Compound, Symmetry, Case, Theory, Remark, ΔE_sub [eV]
tetragonal Nb4N3, -, "aluminum-for-niobium substitution (5-fold site), 1 in 20", optB88-vdW, doubtful: it includes the strain energy of another functional's geometry, 0.7
Ta2CrS5Se, "Cm, no. 8", "bismuth-for-selenium substitution, 1 in 4", r²SCAN, doubtful: it includes the strain energy of another functional's geometry, 1.8
ScTiMn4, "F-43m, no. 216", "hafnium-for-scandium substitution, 1 in 4", MACE-MPA-0 (machine-learned potential), -, -0.3
Sc2InN3, "P2/m, no. 10", "mercury-for-indium substitution, 1 in 4", DFT-LDA, doubtful: it includes the strain energy of another functional's geometry, 3.0
Cu2HgSiSe2Te2, "C2, no. 5", "antimony-for-tellurium substitution, 1 in 8", r²SCAN, -, 0.8
Ba2Sr3InGa5, "P-6m2, no. 187", "lead-for-gallium substitution (3-fold site), 1 in 20", PET-OMAD-S (machine-learned potential), -, 0.0
Ca3MnN4, Pmn21, "Na substituting for Ca (site 1 of 2), 1 in 12", r2SCAN+rVV10, doubtful: it includes the strain energy of another functional's geometry, 2.0
CsMg4As3, "P4/mmm, no. 123", "germanium-for-arsenic substitution (8-fold site), 1 in 12", GGA-PBEsol, -, 1.7
LaRu2Ga3, "P6/mmm, no. 191", "germanium-for-gallium substitution, 1 in 18", r2SCAN+SOC, doubtful: it includes the strain energy of another functional's geometry, 0.2
Pt4SSe4Te3, "P1, no. 1", "bismuth-for-selenium substitution (site 4 of 4), 1 in 8", rVV10, -, 0.2
Y6CoSn2, P31m, "Cd substituting for Sn, 1 in 6", r²SCAN, -, 1.3
ZrTe5, Cmcm, "Pd substituting for Zr, 1 in 6", HSE, doubtful: it includes the strain energy of another functional's geometry, 3.8
Y2Pd9Te, "P4/mmm, no. 123", "bismuth-for-yttrium substitution, 1 in 4", r2SCAN+SOC, doubtful: it includes the strain energy of another functional's geometry, 2.9
CaMgNiGe2, "I-4m2, no. 119", "strontium-for-calcium substitution, 1 in 5", GGA-PBEsol, -, 0.1
La4NS3Cl3, "P63mc, no. 186", "germanium-for-nitrogen substitution, 1 in 4", PET-OMat-S (machine-learned potential), -, 5.9
zinc-blende InAs, "F-43m, no. 216", "hafnium-for-indium substitution, 1 in 27", vdW-DF3-opt1, doubtful, 0.1
Ta3Ru4Al, "P4/mmm, no. 123", "silicon-for-aluminum substitution, 1 in 4", r²SCAN, -, 0.7
In3Al3P2As4, "P3m1, no. 156", "germanium-for-phosphorus substitution (next to 4 Al), 1 in 6", DFT-LDA, doubtful: it includes the strain energy of another functional's geometry, 1.7
RbCuO, "I4/mmm, no. 139", "cadmium-for-copper substitution, 1 in 12", SevenNet-0 (machine-learned potential), -, 0.6
FeSi-type RuSi, "P213, no. 198", "gold-for-silicon substitution, 1 in 16", GGA-PBEsol, -, 3.6
B1 CaO, -, "tin-for-calcium substitution, 1 in 16", GGA-PBEsol, -, 4.4
TaNbMo6, "P4/mmm, no. 123", "hafnium-for-niobium substitution, 1 in 4", HSE, doubtful: it includes the strain energy of another functional's geometry, 0.5
Hf3CN2, "P4/mmm, no. 123", "lead-for-hafnium substitution (next to 2 C and 4 N), 1 in 24", r2SCAN+SOC, doubtful: it includes the strain energy of another functional's geometry, 8.0
Li2UN2, "P-3m1, no. 164", "carbon-for-nitrogen substitution, 1 in 18", MS-PBEl, doubtful: it includes the strain energy of another functional's geometry, 1.9
scheelite ScVO4, -, "zinc-for-vanadium substitution, 1 in 4", r²SCAN, -, 9.3
BaYMnS4, "P21/m, no. 11", "calcium-for-barium substitution, 1 in 4", PET-OMat-S (machine-learned potential), -, 0.7
PdNi2Sn, "P4/mmm, no. 123", "cadmium-for-palladium substitution, 1 in 8", PET-OMAD-S (machine-learned potential), -, 1.2
Sc8As4S3, C2/m, "Zr substituting for Sc (next to 2 As and 3 S), 1 in 16", r²SCAN, -, 0.8
SnSiGe2, "P-4m2, no. 115", "bismuth-for-germanium substitution (next to 4 Si), 1 in 16", DFT-LDA, -, 1.0
V2AlC MAX phase, "P63/mmc, no. 194", "bismuth-for-vanadium substitution, 1 in 16", OFR2, doubtful: it includes the strain energy of another functional's geometry, 6.3
A15 Nb3Au, -, "lithium-for-niobium substitution, 1 in 24", r²SCAN, -, 0.5
Fe2NiGa, I4/mmm, "Hg substituting for Ga, 1 in 9", mBEEF, doubtful: it includes the strain energy of another functional's geometry, 1.9